{"formula": "ordered Hg0.2Zn0.8Te(100) surface", "sg": "Imm2, #44", "case": "film 4.3 angstroms in thickness", "xc": "hybrid DFT (HSE06)", "theoretical band gap [eV]": 2.84}
{"formula": "θ-Al2O3", "case": "Er dopant on an Al site (Er_Al) (4-fold site), site fraction 1/24", "xc": "MS1", "net spin moment of the cell [μB]": 3, "largest spin moment on one atom [μB]": 2.865}
{"formula": "valentinite (Sb2O3)", "case": "(001) face, film 10.8 angstroms in thickness", "measured": "bulk Sb2O3 (orthorhombic, Pccn): optical gap = 3.3 eV", "xc": "r2SCAN+D3(BJ)", "theoretical smallest direct gap [eV]": 2.256}
{"formula": "CdSiP2", "sg": "I-42d", "case": "Cu substituting for Si, 1 in 10", "xc": "hybrid DFT (HSE06)", "remark": "doubtful: the run may have ended in a false, metastable or unconverged electronic or spin state", "substitution energy [eV]": 3.33}
{"formula": "Ca2IrCuN", "sg": "P4/mmm, #123", "case": "neutral Cu-site vacancy (V_Cu), 30-atom cell, chemical potentials of the pure elements", "xc": "DFT (r2SCAN)", "defect formation energy [eV]": -0.16}
{"formula": "MgZrPtPd(110) surface", "sg": "F-43m, #216", "case": "film 9.2 angstroms in thickness", "xc": "hybrid DFT (HSE06)", "work function [eV]": 3.98}
{"formula": "Mg2Si(311) surface", "sg": "Fm-3m, #225", "case": "film 11.4 angstroms in thickness", "xc": "DFT (r2SCAN)", "ionization energy [eV]": 3.71}
{"formula": "Ti2Ta2Ru3Cu", "sg": "R3m, #160", "case": "neutral Ti-site vacancy (V_Ti) (next to 3 Cu and 5 Ru), 32-atom host supercell", "xc": "hybrid DFT (HSE06)", "density of states within about 0.4 eV of the Fermi level [states/eV per atom]": 0.320}
{"formula": "Fe5Rh(100) surface", "sg": "C2/m, #12", "case": "film 4.3 angstroms in thickness", "xc": "r2SCAN+rVV10", "work function [eV]": 3.69}
{"formula": "CoNiAs", "sg": "P-62m, #189", "xc": "DFT (r2SCAN)", "lattice constant a [Å]": 6.033, "lattice constant c [Å]": 3.387}
{"formula": "Rh5Ni4(001) surface", "sg": "I4/mmm, #139", "case": "film 5.5 angstroms in thickness", "xc": "hybrid DFT (HSE06)", "remark": "doubtful", "work function [eV]": 4.38}
{"formula": "Sr6RhGa2(10-10) surface", "sg": "P-62m, #189", "case": "film 22.9 angstroms in thickness", "xc": "BEEF-vdW", "density of states within about 0.2 eV of the Fermi level [states/eV per atom]": 0.750}
{"formula": "Sc4Te4Se", "sg": "C2/m, #12", "xc": "hybrid DFT (HSE06)", "remark": "doubtful: it includes the strain energy of another functional's geometry", "energy of formation [eV/atom]": -1.50}
{"formula": "Nb3Si2", "sg": "P4/mbm, #127", "case": "Ti dopant on a Nb site (Ti_Nb) (6-fold site), site fraction 1/18", "xc": "optPBE-vdW", "density of states within about 0.4 eV of the Fermi level [states/eV per atom]": 0.587}
{"formula": "Zr3Fe2Cu", "sg": "P4/mmm", "xc": "hybrid DFT (HSE06)", "remark": "doubtful: it includes the strain energy of another functional's geometry", "energy of formation [eV/atom]": 0.13}
{"formula": "Sc2ZrNiAu2Al3", "sg": "Amm2", "xc": "PET-OMat-S (machine-learned potential)", "lowest optical phonon at the zone centre (negative if imaginary) [cm⁻¹]": 90.63}